Within r2SCAN ΔSCF on r2SCAN+rVV10 geometries, a surface Ni atom (bonded to 4 Si, and to N of the adsorbate; 0.1 Å above the adsorbate-free surface's top heavy atom) beside intact adsorbed N2O on bare, unpassivated NiSi(010) (space group No. 62, Pnma setting, b shortest) (coverage 0.89 per nm²) (remark: its lab check passed, but had no case like this; the thin slab distorts; the surface is metastable, as it has a lower form; at best metastable, as a reacted form is lower; a bond of the surface opens) is found to have a ΔEB(Ni 2p3/2) relative to the substrate line of -0.78 eV, a Ni 2p3/2 BE shift from the substrate line (initial-state part only) of -0.69 eV and a Ni 2p3/2 final-state shift vs. the substrate line of -0.09 eV.